Calculated properties

Within r²SCAN+rVV10, the band of the antisymmetric Al-Cl stretch of Cl bonded to Al (mixed with the Al-O stretch of OH bonded to Al and Si; one mode per cell) at the reacting site after the step O-SiMe3* + AlCl3 → O-AlCl2* + SiMe3Cl (earlier: SiMe3(NMe2) binds at O-H and loses NMe2 as HNMe2) on α-cristobalite SiO2(101) with 4.9 single silanols per nm² (1.6 nm² cell) (remark: the product may have lower forms) is found to have a mean length of the stretching bonds of 2.122 Å and a Cartesian force constant between the bond's two atoms (along the bond) of 12.1 eV/Å². A nearest-neighbor S(O)–Ta(Hf) pair in monoclinic hafnium oxide (P2₁/c) (charge 0, spin 1/2, on the O site with 3 Hf at a mean 2.08 Å, about C1 symmetry, nucleus: S with 1 Ta at 2.32 Å, 2 Hf at 2.38 to 2.53 Å and 1 O at 2.66 Å, part of the defect, 2.32 Å from the atom with the most spin) was studied in PBEsol on HSE06 geometries (remark: the isotropic part lacks core polarization), where its isotropic ³³S hyperfine coupling a equals -5.71 MHz and its axial ³³S hyperfine coupling b (A∥ = a + 2b) equals 1.30 MHz.